Calculated properties

HSE06 on r²SCAN geometries run on Cl/Si(100)-(2×1) (1 Cl per dimer atom, then Cl → F at 5.1 nm⁻²), recoil ejection of SiF from the surface, outward momentum normal to the surface imparted to the entire SiF moiety, attached via 3 Si–Si bonds with its Si lying 1.93 Å beneath the topmost atom, 1.18 nm² simulation cell, 0 K (remark: the same calculation in r2SCAN missed its lab check on differences between elements' cohesive energies) finished: unrelaxed binding energy of SiF (cost of removal as a neutral unit, all atoms fixed) = 6.44 eV
r2SCAN run on a-GaZnO (Ga:Zn = 5:1), O atom (bonded to 3 Ga at 1.81 to 1.93 Å), quenched, defect-free, sample ID 1 (remark: such values missed their lab check; a learned potential made the glass) finished: ¹⁷O QCC (C_Q) = 5.87 MHz, asymmetry parameter of the nuclear quadrupole interaction = 0.34
ωB97X-D3(BJ) run on gaseous TeCl(NMe2)⁺, doublet, cation of: chloro(dimethylamido)tellurium finished: Hirshfeld charge of the tellurium atom = 0.64 e, Hirshfeld charge of the chlorine atom = 0.03 e, Hirshfeld charge on the NMe2 ligand = 0.33 e, Hirshfeld spin population on the Te atom = 0.46, Hirshfeld spin population on the Cl atom = 0.05, Hirshfeld spin population on the dimethylamido ligand = 0.50
r²SCAN+rVV10 run on polar Pca2₁ HfO₂ with cation-site fractions of 3.12% In and 3.12% Ta, σ = 0, Hf₃₀InTaO₆₄ SQS (one configuration), monodomain, direction 1 = longest axis, direction 3 = +P defined from the fluorite structure (remark: not checked against measurements) finished: piezo coefficient d33 = -2.0 pm/V, piezo coefficient d31 = -2.9 pm/V, piezo coefficient d32 = -1.7 pm/V, piezo coefficient d15 = -2.5 pm/V, piezo coefficient d24 = 6.5 pm/V, clamped-film piezoelectric coefficient d33,f along c = -3.48 pm/V
a collision-limit estimate on ωB97M-V//PBE0-D3(BJ) with Lindemann falloff run on gas-phase reaction Ir(acac)(cod) → Ir(acac) + cod, acac: acetylacetonate, cod: 1,5-cyclooctadiene (remark: not checked against measurements) finished: log₁₀ kub (s⁻¹), upper bound at T = 300 °C and p(N₂) = 100 Pa = -22.7
r²SCAN-D4/SMD//B3LYP-D4 with 12 explicit outer waters run on formation of [Mg(HO₂)(H₂O)₅]⁺ from [Mg(H₂O)₆]²⁺ and HO₂⁻ with release of H₂O in aqueous solution, ligand, in any protonation state: peroxide (remark: the same calculation in ωB97M-V/SMD missed its lab check; the method's mean absolute error on like measurements is 1.9 log units) finished: log₁₀ K_bind (25 °C) = 2.7
HSE06 run on an O vacancy near the interface of amorphous Al2O3 on amorphous In3GaZn2O8, 5.4 Å into the amorphous In3GaZn2O8 from interface 1, at a site bonded to 3 In + 1 Zn (remark: one site in one model) finished: net spin moment of the cell at charge 0 = 0.00 Bohr magnetons, shortest In–Zn separation across the vacancy, charge state 0 = 3.42 Å
RPBE run on diffusion of the interstitial N along the Σ3 (111)[1-10] symmetric tilt grain boundary in CsCl-type NiAl (remark: not checked against measurements) finished: migration barrier along [11̄0] = 0.90 eV, migration barrier along [112̄] = 0.90 eV, minimum migration barrier over directions, relative to the bulk value = 0.50 eV, migration barrier in the easiest direction minus the bulk's, plus the segregation energy = -0.58 eV
r²SCAN + dilute-defect thermodynamics with r²SCAN vibrations run on Al2Ca (Fd-3m), interstitial Ca, in an open site, not as a dumbbell, lowest such form found (remark: not checked against measurements) finished: lg cd at thermal equilibrium, 400 °C, stoichiometric material, cd per lattice site = -33.3, log₁₀ of the thermal-equilibrium defect concentration per lattice site at 400 °C for an 0.2 at.% Al excess = -37.8, log₁₀ of the thermal-equilibrium defect concentration per lattice site at 400 °C for an 0.2 at.% Ca excess = -26.9
B2GP-PLYP-D3(BJ)//ωB97X-D3(BJ) run on the gas-phase dissociative electron attachment e⁻ + Hf(NMe2)(OH)3 → Hf(OH)3⁻ + NMe2 (remark: not checked against measurements) finished: 0 K thermochemical threshold energy = 3.57 eV
B2GP-PLYP-D3(BJ)//ωB97X-D3(BJ) run on gas-phase dissociative ionization e⁻ + SiH2(NHMe2) → SiH(NHMe2) + H⁺ + 2 e⁻ (remark: not checked against measurements) finished: 0 K thermochemical threshold energy = 16.83 eV
PBEsol run on zinc oxide (ZnO), complex formed by the zinc vacancy and aluminum incorporated on the zinc sublattice, in the most stable geometry along its diffusion pathway (remark: a rival form or path lies close; not checked against measurements) finished: lowest eigenvalue of the elastic dipole tensor in charge state -1, with the Fermi level at the VBM (positive for lattice expansion) = -4.2 eV, elastic dipole tensor, middle principal component, q = -1, EF at VBM, positive if the defect expands the lattice = -3.6 eV, maximum eigenvalue of the elastic dipole tensor Pij for q = -1 and EF = E_VBM (positive = expansive) = -2.4 eV
rev-vdW-DF2 run on reaction Ti(C6H6)2* → Ti(C6H6)* + C6H6* on Si-terminated C54-TiSi2(111) precovered with 17.6 Si per nm², 1.82 nm² of surface per periodic cell (remark: this method missed its lab check on clean surfaces' barriers; the layer is metastable; DFT didn't follow the whole path) finished: activation barrier relative to the adsorbed reactant = 0.97 eV, ETS relative to the gas-phase reactant = -0.34 eV
PBE0-D3(BJ)//ωB97X-D3(BJ) run on H⁺ fragment ion production via e⁻ + NH₂Cl → NHCl + H⁺ + 2e⁻ in the gas phase (remark: not checked against measurements) finished: 0 K thermochemical threshold energy = 17.35 eV
rev-vdW-DF2 on r²SCAN+rVV10 geometries run on Si₂₈B₆P₄O₇₅ model of BPSG with three B and two P for every 14 Si, reaction P-O + H2O → P-OH + H-O of one molecule with one P-O bond, at a single typical bond 1.57 Å long, where the attacked phosphorus has 4 P–O bonds and the leaving oxygen has 1 O–P and 1 O–Si bonds 127° apart (remark: not checked against measurements; the glass is a bond-switching model; other bonds change too) finished: relative energy ΔE of the reactant complex (free gas + empty glass = 0) = -0.39 eV
r²SCAN+rVV10 run on hydroxylated monoclinic HfO₂ (001) facet with 7.6 μ-OH groups per nm², surface Hf atom (bonded to 6 O, and to Cl of the adsorbate; 1.1 Å below the adsorbate-free surface's top heavy atom) beside reacted SiMe3Cl (split into C3H9Si (on O) and Cl (on Hf)), surface concentration Γ = 0.95 nm⁻² (remark: other products may be lower) finished: length of the shortest hafnium–oxygen bond = 2.00 Å, d_max(Hf–O) = 2.29 Å, bond length between surface Hf and adsorbate Cl = 2.55 Å
r²SCAN+rVV10 run on isolated Ti adatom on an unsupported hBN monolayer (remark: the electrons may not be bound; such values missed their lab check) finished: (0/-1) CTL above the VBM = 5.35 eV, (0/-1) charge transition level relative to the vacuum level = -0.69 eV
ωB97M-V//r²SCAN+rVV10 run on (100) face of β-ZrF₄, reaction Zr* + CO(g) → Zr(CO)* at a top Zr atom (originally bonded to 6 F), simulation cell with a 1.54 nm² cross-section parallel to the surface (remark: not checked against measurements) finished: ΔE_uptake of the ligand = -0.44 eV
RPBE//rev-vdW-DF2 run on reaction Ti(CH3CH(CH2)CH3)(N(CH3)2)2Cl* → Ti(CH3C(CH2)CH3)(N(CH3)2)2Cl* + H* on Al-terminated Al3Ti(110) (remark: this method puts whole depositions too far uphill) finished: reaction energy E_rxn, non-interacting separate adsorbates = 0.62 eV
LAK with a full core hole on r²SCAN geometries run on amorphous In2O3, O atom (neighbours In at 2.02 Å (which has 5 O), In at 2.03 Å (6 O), In at 2.06 Å (5 O)), defect-free, quenched sample 2, 1 eV broadening, energy scale calibrated to ZnO's measured peak (remark: not checked against measurements; a learned potential made the glass) finished: O K-edge XAS peak cross-section (1st of 3 peaks) = 0.88 Mb, absolute height of the 2nd of 3 peaks in the oxygen K-edge absorption spectrum = 0.73 Mb, absolute height of the 3rd of 3 oxygen K-edge absorption peaks = 0.41 Mb
rev-vdW-DF2 run on (100) face of iridium with one oxygen atom incorporated substitutionally in its first atomic layer, off-site relaxation of O (remark: this method missed its lab check on pure metals; the real surface reconstructs, unlike this one; metastable, as the impurity lies lower away from the site) finished: O_Ir defect formation energy with chemical potentials from gas-phase H₂O minus H₂ for O and the elemental solid for Ir = 1.05 eV, energy change on moving the impurity to this site from an equivalent site 3.8 Å below the surface = -3.30 eV
scalar-relativistic MP2 run on single gas-phase pair of neutral Al and La atoms, lowest electronic state found, head-on collision, vs. center-of-mass energy (remark: not checked against measurements) finished: closest-approach distance at 1000 eV = 0.552 Å, closest-approach distance at 3000 eV = 0.3718 Å
a collision-limit estimate on ωB97M(2)//PBE0-D3(BJ) run on gas-phase reaction SiCl3(acac) → SiCl2(acac) + Cl, acac: acetylacetonato (remark: not checked against measurements) finished: common logarithm of an upper bound on the high-pressure-limit rate constant in s⁻¹ at 200 °C = -14.6, common logarithm of an upper bound on the high-pressure-limit rate constant in s⁻¹ at 300 °C = -9.1, common logarithm of an upper bound on the high-pressure-limit rate constant in s⁻¹ at 400 °C = -5.2
r2SCAN run on O vacancy near the interface of Hf₀.₅Zr₀.₅O₂ on SiO₂ on Si(001), Si-coordinated site (CN = 2) in a-SiO₂, d = 2.2 Å from interface 1, upper Si(001) face in contact with SiO₂ (remark: one site in one model; shallow levels aren't counted) finished: single stable charge state over the full range of EF in the Si gap = 0.00 e
r²SCAN-D4//ωB97X-D3(BJ) run on gas-phase silylation WH2Cp2 + SiH2Cl2 → WH(SiHCl2)Cp2 + H2 (remark: not checked against measurements) finished: H(TS) − H(separated reactants) at 298 K on the singlet (S = 0) surface = 128.0 kJ/mol
ωB97M(2)//PBE0-D3(BJ) run on gas-phase reaction YCl2(NMe2) → YCl2 + NMe2 (remark: not checked against measurements) finished: bond dissociation enthalpy at 298 K = 365.6 kJ/mol
B2GP-PLYP-D3(BJ)//ωB97X-D3(BJ) run on fragmentation of an isolated Rh(NH₂)(OAc)₂ molecule into Rh(OAc)₂⁻ and NH₂ upon electron attachment (remark: not checked against measurements) finished: 0 K thermochemical threshold energy = 0.25 eV
r²SCAN+rVV10 run on one Hf atom on free-standing monolayer h-BN with a single B vacancy, at the transition state for passing through finished: magnitude of z relative to the sheet midplane = 0.41 Å, electrons lost by Hf according to Bader charge analysis = 1.86 e, Hirshfeld atomic spin moment, Hf = 0.79 Bohr magnetons, net spin moment = 1 Bohr magnetons, shortest Hf-N distance = 1.94 Å, shortest Hf-B distance = 2.69 Å
r²SCAN-D4//PBE0-D3(BJ) run on gas-phase reaction NH3 → NH2 + H (remark: not checked against measurements) finished: heat of reaction, ΔH, at 298 K = 430.3 kJ/mol
HSE06-D3(BJ)//r²SCAN+rVV10 run on LaCl₃(101̄0), reaction La* + Cl* + HI(g) → LaI* + HCl(g) at a top La atom (originally bonded to 8 Cl), simulation cell with a 1.96 nm² cross-section parallel to the surface (remark: not checked against measurements) finished: ΔE_uptake of the ligand = -0.18 eV
r2SCAN run on a-InGaO (In:Ga = 2:1), Ga atom (bonded to 5 O; 3.92 Å from the defect) at interstitial H (charge +1; as a hydroxyl; nearest metals In at 2.5 Å, In at 2.6 Å, Ga at 2.6 Å, In at 2.6 Å and In at 2.7 Å) (remark: not checked against measurements; a learned potential made the glass; without the cell's charged background, about 0.2 eV higher per unit of positive charge; with the core hole its sign may differ) finished: initial-state ΔBE(Ga 1s) vs. the Ga mean in the defect-free film = -0.30 eV, initial-state ΔBE(Ga 1s) vs. the same atom without the defect = 0.04 eV
r²SCAN + dilute-defect thermodynamics run on yttrium monosilicide (YSi) (Cmcm, #63), Si-rich by 0.2 at.% (remark: this method missed its lab check on diffusion in compounds) finished: total effective barrier to diffusion via V_Y in the a direction at 300 °C, formation and migration included = 2.87 eV, Ea = E_f + Em for diffusion along [100] mediated by Y antisite-vacancy pairs at 300 °C, effective value = 12.84 eV, effective activation energy for Y interstitial-mediated diffusion along the a axis at 300 °C (formation + migration) = 8.74 eV